delafossite copper tantalum nitride in R-3m, (10-10) plane strained biaxially by +1.6% by PET-OMAD-S (machine-learned potential) -> strain energy per atom 8.559 meV per atom, mean in-plane stress σ∥ (positive = tensile) 6.873 GPa
CdZnTe2 in Pmm2, +0.5% biaxial strain in the (001) plane by bond-order (force field) -> strain energy per atom 0.264 meV per atom, mean in-plane stress σ∥ (positive = tensile) 0.277 GPa
Sn3ZrS8 in R-3m, -3% uniaxial deformation along [0001] by PET-OMat-S (machine-learned potential) -> strain energy per atom 5.069 meV per atom, uniaxial stress (tension positive) -2.221 GPa
zeta′-SnAu5, -4.5% [1-100] uniaxial strain, lateral dimensions fixed by PET-OMat-S (machine-learned potential) -> strain energy per atom 17.96 meV per atom, uniaxial stress (tension positive) -7.438 GPa
SnZrSe4 in I-4, (110) plane strained biaxially by +3% by PBEsol -> strain energy per atom 4.476 meV per atom, mean in-plane stress σ∥ (positive = tensile) 0.885 GPa
NiPtFe in P3m1, -1.5% biaxial strain parallel to (0001), zero out-of-plane strain by MACE-MPA-0 (machine-learned potential) -> strain energy per atom 9.293 meV per atom, mean in-plane stress σ∥ (positive = tensile) -7.817 GPa
anatase (titanium(IV) oxide), (001) plane strained biaxially by -1.5% by PBE -> strain energy per atom 4.210 meV per atom, mean in-plane stress σ∥ (positive = tensile) -3.813 GPa
cubic sodium wolframate, (001) plane strained biaxially by +0.8% by MACE-MPA-0 (machine-learned potential) -> strain energy per atom 0.539 meV per atom, mean in-plane stress σ∥ (positive = tensile) 0.733 GPa